First-principles data

formula & symmetry & theory & remark & energy of formation [eV per atom] \\
\hline
BaPbHgO$_{2}$Br$_{2}$ & No. 8 & r2SCAN meta-GGA & - & -1.68 \\
SrCdAgSn$_{2}$ & No. 119 & MS0 & doubtful: it includes the strain energy of another functional's geometry & -0.44 \\
PbGeSi$_{4}$ & No. 8 & DFT (PBEsol) & - & 0.17 \\
RbKAgSb & No. 40 & MACE-MPA-0 (machine-learned potential) & - & -0.40 \\